Simulation summary

compound  space group  method  volume [Å³/atom]
BaAu3  R-3m  r2SCAN  26.3
YAsO₂F₂  P-4m2  SevenNet-0 (machine-learned potential)  13.1